{"formula": "pristine TiN(100)", "case": "reaction Mo(CO)6 → Mo(CO)5* + CO* at a full inhibitor layer of pivalic acid (bound by tBuCOOH → C5H9O2* + ½ H2; 3.9 per nm²), less one molecule per cell,, A = 1.78 nm² per cell", "xc": "r2SCAN+rVV10", "transition-state Bader charge of the reacting Ti atom [e]": 1.91, "transition-state Bader charge of the reacting Mo atom [e]": 1.43, "transition-state Bader charge of the reacting C atom [e]": 0.76}